DFT-r2SCAN run on amorphous InGaZnO4 cooled from the melt at 3 K/ps, O atom (neighbours Zn at 1.95 Å (which has 4 O), In at 2.01 Å (4 O), In at 2.09 Å (5 O)), melt-quench model no. 2, without defects (remark: not checked against measurements; a learned potential made the glass) finished: initial-state chemical shift of the O 1s binding energy from its mean in the defect-free film = -0.14 eV